First-principles data

RbGaH (space group R-3m, no. 166) by WC -> atomic volume 23.6 Å³ per atom
BeCu2SnTe4 (space group I-42m) by PBEsol -> minimum optical phonon frequency ω_min at the Γ point (imaginary modes negative) 52.85 cm^-1
Fe3GaSi2 (space group P6/mmm, no. 191), -0.8% isotropic strain within the (0001) plane by PBEsol -> magnetic moment 0.00 μB per atom
CuAuTe2 (space group P3m1, no. 156) by PBEsol -> E_f 0.05 eV per atom
Ba3Sr3As2PBr3 (space group Cm), +3.6% biaxial strain in the (010) plane, other dimensions held by r2SCAN -> minimum optical phonon frequency ω_min at the Γ point (imaginary modes negative) 42.05 cm^-1, mean clamped-ion dielectric constant 4.902, directionally averaged long-wavelength refractive index 2.214
YHf2Rh3 (space group P4/mmm, no. 123) by r2SCAN -> ρλ along the c-axis 14.69 10⁻¹⁶ Ω m²
RuAl7 (space group P4/mmm, no. 123) by r2SCAN (remark: without LO-TO splitting) -> highest-frequency Γ mode without LO–TO splitting 367 cm^-1
LiAg2Ga3O6 (space group C2/m) by r2SCAN -> E_f -1.59 eV per atom
Nb3Ru2Cu (space group P4/mmm, no. 123) by PET-MAD-S 1.6 (machine-learned potential) (remark: doubtful: the cell is unstable against strain in DFT) -> C11 202.0 GPa, C12 207.7 GPa, C13 172.4 GPa, C33 207.3 GPa, C44 50.20 GPa
Ta5Zn (space group P-62m, no. 189) by HSE06 -> minimum optical phonon frequency ω_min at the Γ point (imaginary modes negative) -56.03 cm^-1
MgZn2O3 (space group I4/mmm, no. 139), +0.75% isotropic strain within the (001) plane by r2SCAN-L -> atomic volume 9.8 Å³ per atom
W5Fe (space group P4/mmm) by HSE06 -> minimum optical phonon frequency ω_min at the Γ point (imaginary modes negative) 86.65 cm^-1
MoZrTa2Si2 (space group Fmm2, no. 42) by PBEsol -> polycrystalline P-wave velocity 5.807 km s⁻¹, shear sound speed (polycrystalline) 3.245 km s⁻¹, Debye temperature (elastic) 426.1 K
CsRbAlGaS4 (space group C2) by r2SCAN -> atomic volume 30.2 Å³ per atom
BeLiAgGeS4 (space group I-4, no. 82) by PBEsol (remark: doubtful) -> mean clamped-ion dielectric constant 6.380, directionally averaged long-wavelength refractive index 2.526
Cd2OTe (space group I-42d), +3% biaxial strain in the (001) plane, other dimensions held by r2SCAN -> average nearest-neighbour interatomic distance 2.422 angstrom, minimum distance from O to its nearest neighbors 2.262 angstrom, longest center-to-vertex distance in the O coordination polyhedron 2.262 angstrom
Sr3PdAs4 (space group Immm, no. 71) by HSE06 -> minimum optical phonon frequency ω_min at the Γ point (imaginary modes negative) 39.21 cm^-1
MoCrN (space group P4/nmm, no. 129), in the unit cell of NbCrN by HSE06 -> DOS within ~0.2 eV of EF 0.344 states/eV per atom
SnZn3Se3Te (space group P3m1, no. 156) by PBEsol -> atomic volume 26.2 Å³ per atom
InSbS3 (space group C2/m, no. 12), -0.5% isotropic strain within the (100) plane by r2SCAN+D3(BJ) (remark: without LO-TO splitting) -> highest-frequency Γ mode without LO–TO splitting 324 cm^-1
C5P4 (space group R3c, no. 161), 1.5 GPa by B3LYP -> calculated direct band gap 3.518 eV
HfSnO4 (space group P-421m) by r2SCAN0 -> calculated direct band gap 5.609 eV
CdInGaSe2Te2 (space group C2, no. 5) by optB88-vdW -> orientationally averaged effective hole mass (harmonic average) 0.194 m_0, formation energy referenced to the C2 phases of CdGa2Se2Te2 and CdIn2Se2Te2 2.030 meV atom⁻¹
Mg4HfSnO8 (space group F-43m, no. 216) by MGGAC -> electron effective mass 0.37 m_0